Formula, Space group, System, Functional, Result
monoclinic Be3 Cd2 Mg1 Se6, "C2, #5", -, TM, computed band gap 2.17 eV
tetragonal Al1 C2 Zr1, "P4/mmm, #123", -, HSE, average DOS within approximately ±0.2 eV of the Fermi level 0.447 states/eV per atom; average Fermi velocity 6.309 10⁵ m/s
NaCl-type magnesium selenide, -, uniaxial [111] strain of -1.5%, PBEsol+D3, cell volume per atom 20.1 Å^3/atom
orthorhombic Ba3 Br1 Cl5, "Amm2, #38", -, DD-RSH-CAM, computed minimum direct energy gap 7.288 eV